Compound & Space group & Case & Functional & Remark & Result \\
\hline
Br1 Cl2 I1 & P-1, triclinic & 8 GPa & vdW-DF3-opt2 & - & volume 23.9 Å³/atom \\
Ba1 O6 Pt1 Te1 & P312, trigonal & - & r²SCAN+D3(BJ) & without LO-TO splitting & highest zone-center phonon frequency 673 cm-1 \\
NiPtF6 & R-3 & +1.5% biaxial strain in the (10-10) plane, other dimensions held & r²SCAN+rVV10 & - & largest spin moment on one atom 1.735 μB; energy relative to the unstrained cell 2.415 meV/atom; mean in-plane stress, positive in tension 2.159 GPa \\
Ru1 W1 & P4/nmm, tetragonal & - & PET-OMAD-S (machine-learned potential) & - & volume 14.6 Å³/atom \\
SrBr2 & Fm-3m & on the lattice of BaBr2 & LDA & - & lowest optical phonon at the zone centre (negative if imaginary) 79.85 cm⁻¹ \\
Ru1 Ta1 W2 & Pm, monoclinic & - & GGA-PBEsol & without LO-TO splitting & highest zone-center phonon frequency 216 cm-1 \\
Pd1 Si3 Sr1 & I4mm, tetragonal & - & HSE06 & - & formation energy -0.55 eV/atom \\
Au1 Pd3 & I4/mmm, tetragonal & -0.75% biaxial strain parallel to (100) & EAM (force field) & - & energy relative to the unstrained cell 0.673 meV/atom; mean in-plane stress, positive in tension -0.969 GPa \\
Ge1 Si1 Ta1 & Fdd2, orthorhombic & - & r²SCAN & - & formation energy -0.26 eV/atom \\
Au2 Cs1 K3 Sb2 & Pm, monoclinic & - & GGA-PBEsol & - & lowest optical phonon at the zone centre (negative if imaginary) 31.35 cm⁻¹ \\
rock salt ScSe & Fm-3m, cubic & +0.75% biaxial strain parallel to (110) & MS2 & - & density of states within about 0.2 eV of the Fermi level 0.589 states/eV per atom; mean Fermi velocity 6.796 10⁵ m/s; energy relative to the unstrained cell 0.728 meV/atom; mean in-plane stress, positive in tension 1.116 GPa \\
Ba2 Bi1 O6 Sb1 & R-3, rhombohedral & +2% biaxial strain parallel to (0001) & GGA-PBEsol & - & lowest optical phonon at the zone centre (negative if imaginary) 66.61 cm⁻¹; mean electronic relative permittivity 5.587; long-wavelength refractive index (mean over directions) 2.364; birefringence (extraordinary less ordinary index) -0.092 \\
Mo1 Ru3 Si4 & R3, rhombohedral & - & SevenNet-l3i5 (machine-learned potential) & - & bulk modulus 151 GPa \\
C3 Nb1 Si1 W1 & P3m1, trigonal & - & r²SCAN+rVV10 & - & density of states within about 0.2 eV of the Fermi level 0.397 states/eV per atom \\
Co3 In1 Mg2 & Cmmm, orthorhombic & fixed Mg2Rh3In cell & BEEF-vdW & - & density of states within about 0.2 eV of the Fermi level 1.772 states/eV per atom; spin polarisation near the Fermi level -68.49 %; largest spin moment on one atom 1.128 μB \\
O4 Si1 Ti1 & Cmmm, orthorhombic & +1.5% [010]/[001] shear strain & DD-RSH-CAM & - & calculated smallest direct gap 3.693 eV \\
Ba4 Ga1 In5 Si2 & Imm2, orthorhombic & - & r²SCAN & - & mean distance to the nearest neighbour 2.974 Å; lattice constant a 4.641 Å; lattice constant b 20.77 Å; lattice constant c 8.124 Å; mean distance from In to its 3 nearest neighbours 2.721 Å \\
K2 Mg3 Na2 P4 Zn1 & Fmm2, orthorhombic & - & PET-MAD-S 1.6 (machine-learned potential) & - & transverse speed of sound in a polycrystal 2.842 km/s; elastic Debye temperature 332.2 K \\
V4NiPd & Cmmm & +3% biaxial strain in the (001) plane, other dimensions held & r²SCAN+rVV10 & - & density of states within about 0.2 eV of the Fermi level 1.086 states/eV per atom; energy relative to the unstrained cell 30.75 meV/atom; mean in-plane stress, positive in tension 11.78 GPa \\
Se2 Te1 & R-3m, rhombohedral & +1% biaxial strain parallel to (0001) & CHGNet 0.3.0+D3(BJ) (machine-learned potential) & doubtful: it relaxed to a cell whose proportions differ from the given one's by over 8% & energy relative to the unstrained cell 0.504 meV/atom; mean in-plane stress, positive in tension 0.270 GPa \\
Y2AsN & P4/mmm & - & HISS & - & calculated band gap 0.00 eV \\
Se1 Te1 Zn2 & R3m, rhombohedral & - & GGA-PBEsol & without LO-TO splitting & highest zone-center phonon frequency 214 cm-1 \\
Ba3 Hf2 O9 Pb1 & P-3m1, trigonal & - & r²SCAN+rVV10 & - & formation energy -3.15 eV/atom \\
RbKCd2As2 & P4mm & - & r²SCAN & - & formation energy -0.55 eV/atom \\